Calculated properties

compound & method & remark & result \\
\hline
Si_Te point defect in suspended monolayer 2H-MoTe$_{2}$ & rev-vdW-DF2 & - & favored charge state with the Fermi energy at the gap centre 0.00 e \\
phosphorus atom replacing sulfur in a free-standing 1T-ZrS$_{2}$ monolayer & rev-vdW-DF2 & a further charge may be stable & favored charge state with the Fermi energy at the gap centre -1 e \\
potassium adatom on a free-standing trigonal-prismatic (2H) MoS$_{2}$ monolayer & rev-vdW-DF2 & - & favored charge state with the Fermi energy at the gap centre 1 e \\
(Co_WV_Se) pair in suspended monolayer 2H-WSe$_{2}$ & dielectric-dependent range-separated hybrid r2SCAN & - & favored charge state with the Fermi energy at the gap centre 0.00 e; highest stable charge state 1 e; lowest accessible stable charge state q -2 e \\
interstitial Si inside the layer in free-standing monolayer MoSi2N4 & r2SCAN+rVV10 & - & favored charge state with the Fermi energy at the gap centre 0.00 e \\
phosphorus adatom on a free-standing trigonal-prismatic (2H) WS$_{2}$ monolayer & HSE & - & favored charge state with the Fermi energy at the gap centre 0.00 e; highest stable charge state 1 e; lowest accessible stable charge state q -1 e \\
OH at an selenium site in freestanding monolayer 2H-MoSe$_{2}$ & HSE & - & favored charge state with the Fermi energy at the gap centre 1 e; highest stable charge state 1 e; lowest accessible stable charge state q 0.00 e \\
Zr interstitial inside the layer of free-standing monolayer 1T-ZrSe$_{2}$ & HSE & a further charge may be stable & favored charge state with the Fermi energy at the gap centre 2 e; highest stable charge state 2 e; lowest accessible stable charge state q 0.00 e \\
Cd on B's site in free-standing monolayer h-BN & rev-vdW-DF2 & - & favored charge state with the Fermi energy at the gap centre -1 e \\
hydrogen atom replacing selenium in a free-standing 1T-PtSe$_{2}$ monolayer & r2SCAN+rVV10 & - & favored charge state with the Fermi energy at the gap centre 0.00 e \\
an adatom of H on free-standing monolayer PdSe2 (pentagonal) & r2SCAN+rVV10 & - & favored charge state with the Fermi energy at the gap centre 0.00 e \\
interstitial S inside the layer in free-standing monolayer GaS & HSE & - & favored charge state with the Fermi energy at the gap centre 0.00 e; exclusively stable charge state 0.00 e \\
H on Se's site in free-standing monolayer InSe & dielectric-dependent range-separated hybrid r2SCAN & - & favored charge state with the Fermi energy at the gap centre 1 e; highest stable charge state 1 e; lowest accessible stable charge state q -1 e \\
ruthenium atom replacing hafnium in a free-standing 1T-HfS$_{2}$ monolayer & HSE & a charge is only barely stable & favored charge state with the Fermi energy at the gap centre -1 e; highest stable charge state 1 e; lowest accessible stable charge state q -2 e \\
Nb_W in free-standing monolayer WSi$_{2}$N$_{4}$ & rev-vdW-DF2 & - & favored charge state with the Fermi energy at the gap centre -1 e \\
vacancy of Se in free-standing monolayer WSSe (Janus 2H) & HSE & - & favored charge state with the Fermi energy at the gap centre 0.00 e; highest stable charge state 0.00 e; lowest accessible stable charge state q -1 e \\